First-principles data

crystal  space group  case  functional  theoretical smallest direct gap [eV]
MgHg2ZnS4  R3m  (11-20) surface, 6.0 Å film  HISS  3.066
Al1 In2 P3  Cmc2_1  (010) facet, thickness t = 10.5 Å  DFT-HSE06  2.129
CoSbS3  C2/m  sheet, 1 layer  LDA (VWN)  0.289
Ca4 S5 Sr1  C2/m  (100) facet, thickness t = 5.8 Å  DFT-HSE06  1.657